Computed values

At the DFT (LDA) level, tetragonal Al₃Os₄Si in P4/mmm, tetragonal shows a density of states within about 0.2 eV of the Fermi level of 0.568 states/eV per atom.